{"formula": "CsHSe", "sg": "R3m", "experiment": "CsHSe (Pm-3m): formation enthalpy -36.7 kcal/mol, or -0.53 eV/atom (298 K)", "xc": "PET-OMAD-S (machine-learned potential)", "enthalpy of formation [eV atom⁻¹]": -0.72}
{"formula": "YScInN3", "sg": "Imm2, No. 44", "xc": "vdW-DF-cx", "remark": "doubtful: it includes the strain energy of another functional's geometry", "enthalpy of formation [eV atom⁻¹]": -1.29}
{"formula": "Ta2NbSi", "sg": "Ama2", "xc": "PET-OMat-S (machine-learned potential)", "enthalpy of formation [eV atom⁻¹]": -0.28}
{"formula": "Rb2Li2SnO4", "sg": "C2/m, No. 12", "xc": "revTPSS", "remark": "doubtful: it includes the strain energy of another functional's geometry", "enthalpy of formation [eV atom⁻¹]": -1.72}
{"formula": "Hf2MoPt", "sg": "P4/mmm, No. 123", "xc": "r²SCAN+SOC", "enthalpy of formation [eV atom⁻¹]": -0.67}
{"formula": "SrPd2SiSb", "sg": "I4mm, No. 107", "xc": "DFT-PBEsol", "enthalpy of formation [eV atom⁻¹]": -0.78}
{"formula": "lanthanum oxytelluride", "sg": "P-3m1, No. 164", "xc": "RPA@r²SCAN", "remark": "doubtful: it includes the strain energy of another functional's geometry", "enthalpy of formation [eV atom⁻¹]": -3.09}
{"formula": "ordered AlP0.4As0.6", "sg": "Imm2, No. 44", "xc": "AM05", "remark": "doubtful: it includes the strain energy of another functional's geometry", "enthalpy of formation [eV atom⁻¹]": -0.45}